DFT results

| Crystal | Space group | System | Functional | Remark | Structural energy difference relative to the Pnma form [meV atom⁻¹] |
|---|---|---|---|---|---|
| hexagonal HgO | - | - | revPBE+D3(BJ) | - | 1.06 |
| CaH2 | P42/mnm | - | WC | doubtful: it includes the strain energy of another functional's geometry | 157.1 |
| BaSi2 | I4/mmm | - | PET-OMat-S (machine-learned potential) | - | 293.6 |
| TiFeO3 | Cmcm | - | DFT-PBE | doubtful: it includes the strain energy of another functional's geometry | 36.87 |
| O2Ti(B) | - | - | MACE-MPA-0 (machine-learned potential) | doubtful | 0.17 |
| tetragonal CaF2 | P4_2/mnm | - | PW91 | - | -14.32 |
| orthorhombic Br3CsPb | Amm2 | - | PBE+D3(BJ) | doubtful: it includes the strain energy of another functional's geometry | 17.00 |
| hexagonal PtSi | P6_3mc | - | DFT-PBE | doubtful: it includes the strain energy of another functional's geometry | 283.6 |
| hexagonal GeNi | P6_3/mmc | - | PET-OMat-S (machine-learned potential) | - | 22.71 |
| orthorhombic SiZr | Cmmm | - | PET-MAD-S 1.6 (machine-learned potential) | - | 437.9 |
| LiNbO3-type LiO3Ta | - | - | DFT-PBE | - | -108.4 |
| cubic IrSi | F-43m | - | DFT-r2SCAN | doubtful: it includes the strain energy of another functional's geometry | 516.9 |
| hexagonal NiSi | P6_3/mmc | - | DFT-PBEsol | doubtful: it includes the strain energy of another functional's geometry | 106.0 |
| hexagonal AsMn | P6_3/mmc | P63/mmc before relaxation | DFT-r2SCAN | doubtful: the reference from which the result counts may be unsound | 0.13 |
| monoclinic Al2O5Si | C2/c | - | rigid-ion Morse (force field) | - | 69.42 |
| rhombohedral PdSn | R-3m | - | DFT-PBE | doubtful: it includes the strain energy of another functional's geometry | 192.6 |